{"compound": "NbMo2S3Se3", "space_group": "P3m1", "method": "PBE+D3(BJ)", "lattice constant a [Å]": 3.267, "lattice constant c [Å]": 18.17}